First-principles data

We ran r²SCAN on an O atom (bonded to 3 In and 1 Ga at 1.90 to 2.36 Å) in amorphous InGaZnO4 (cooled at 270 K/ps) (defect-free, quenched sample 3) (remark: such values missed their lab check; a learned potential made the glass) and found that its oxygen-17 quadrupolar coupling C_Q is -2.86 MHz and its asymmetry parameter of the nuclear quadrupole interaction is 0.29.